Calculated properties

[r²SCAN molecular dynamics] monolayer of MoS2, one impact of a neutral 25 eV F atom, incident along the normal, aimed at a point 0.1 Å from the highest Mo atom, on a line that passes 1.77 Å from S at the top and 1.80 Å from S at the top, slab at 0 K, depths below the host's highest atom, negative above it (remark: one trajectory, not a mean): E_kin of the slab at 25.1 fs = 10.31 eV, E_kin of the slab at 32.8 fs = 12.48 eV, E_kin of the slab at 39.5 fs = 9.53 eV, E_kin of the slab at 46.4 fs = 8.24 eV, E_kin of the slab at 60.6 fs = 7.11 eV, E_kin of the slab at 68 fs = 5.87 eV
[r²SCAN molecular dynamics] initially bare Cu(111), after adding 9.1 Cl per nm², one impact of a neutral 35 eV Ar atom, incident along the normal, on a line that passes 0.84 Å from Cl 1.6 Å above the top and 0.17 Å from Cu 0.4 Å below the top, slab at 0 K, depths below the host's highest atom, negative above it (remark: one trajectory, not a mean): E_kin of the slab at 1 fs = 0.00 eV, E_kin of the slab at 6 fs = 0.00 eV, E_kin of the slab at 11 fs = 0.01 eV, E_kin of the slab at 16.2 fs = 0.33 eV, E_kin of the slab at 22.2 fs = 4.25 eV, E_kin of the slab at 29.8 fs = 13.05 eV
[r²SCAN molecular dynamics] TiN(100) surface without adsorbates, one impact of a neutral 35 eV Ar atom, impinging along the normal, 0.1 Å from the highest Ti atom, its line 0.10 Å from an Ti 0.2 Å down and 0.10 Å from an N 2.2 Å down, 0 K slab, depth counted downward from the host's highest atom, negative above it (remark: one trajectory, not a mean): E_kin of the slab at 1 fs = 0.00 eV, E_kin of the slab at 6 fs = 0.00 eV, E_kin of the slab at 11 fs = 0.00 eV, E_kin of the slab at 16 fs = 0.00 eV, E_kin of the slab at 21.2 fs = 0.36 eV, E_kin of the slab at 25.1 fs = 6.19 eV
[r²SCAN molecular dynamics] a-SiO2 surface at a free OH coverage of 1.4 per nm², one impact of a neutral 5 eV Cl atom, normal impact, in-plane distance from the aim point 0.34 Å for O (depth 0.6 Å) and 1.46 Å for Si (depth 1.2 Å), sample at 0 K, depths referenced to the topmost host atom, negative outward (remark: the total energy wasn't well conserved; one trajectory, not a mean; a learned potential made the glass): E_kin of the slab at 1.3 fs = 0.00 eV, E_kin of the slab at 13.3 fs = 0.01 eV, E_kin of the slab at 25.3 fs = 0.05 eV, E_kin of the slab at 35.8 fs = 1.09 eV, E_kin of the slab at 41.8 fs = 2.32 eV, E_kin of the slab at 71.8 fs = 2.03 eV